DFT results

| formula | case | functional | remark | result |
|---|---|---|---|---|
| S-adsorbed Au(100) (θ = 11.9 S/nm², initially adsorbate-free surface) | 1.34 nm² surface cell | r²SCAN+rVV10 | a rebuilt layer, which a real surface needn't reach | mean q_Bader(Au) before modification, lifted surface Au bonded to 2 added S atoms -0.02 e; mean q_Bader(Au) after modification, lifted surface Au bonded to 2 added S atoms 0.19 e; ⟨d_Au–Au⟩ of intact back bonds prior to surface modification (lifted surface Au bearing 2 added S) 2.896 Å; Au–Au distance following modification, averaged over the intact back bonds of a lifted surface Au carrying 2 added S 3.103 Å |
| initially bare 4H-SiC(112̄0) slab + 14.9 Br nm⁻² | 1.07 nm² surface cell | r²SCAN+rVV10 | a rebuilt layer, which a real surface needn't reach | mean Bader charge before modification of surface Si bonded to 1 Br of the added atoms 2.82 e; q_Si from Bader analysis, averaged over surface Si with 1 bonded added Br, after modification 2.80 e; average backbond length to C before the modification for surface Si bound to 1 of the added Br (intact backbonds only) 1.845 Å; average backbond length to C after the modification for surface Si bound to 1 of the added Br (intact backbonds only) 1.838 Å |
| fluorinated anatase TiO2(001), with 4.7 terminal F per nm², after adsorbing 1.6 HF per nm² | 1.28 nm² cell | r²SCAN+rVV10 | a rebuilt layer, which a real surface needn't reach | mean Bader charge before modification of surface Ti bonded to 1 F of the added atoms 2.35 e; q_Ti from Bader analysis, averaged over surface Ti with 1 bonded added F, after modification 2.43 e; average backbond length to O before the modification for surface Ti bound to 1 of the added F (intact backbonds only) 1.927 Å; average backbond length to O after the modification for surface Ti bound to 1 of the added F (intact backbonds only) 1.950 Å |